Computed values

c-boron nitride, N vacancy (VN), charge +2, spin 1/2, about Td symmetry, nucleus: B with 4 N at 1.54 to 1.61 Å, 2.39 Å from the atom with the most spin, mean of 12 alike; HSE06 hybrid DFT (remark: in a test radical the isotropic part was over 25% off the all-electron value); smallest-magnitude principal value of the ¹¹B hyperfine tensor 2.96 MHz; intermediate-magnitude principal value of the ¹¹B hyperfine tensor 3.12 MHz; ¹¹B principal hyperfine component A_zz (largest in magnitude) 5.21 MHz; core-polarization contribution to the ¹¹B isotropic hyperfine coupling constant -0.39 MHz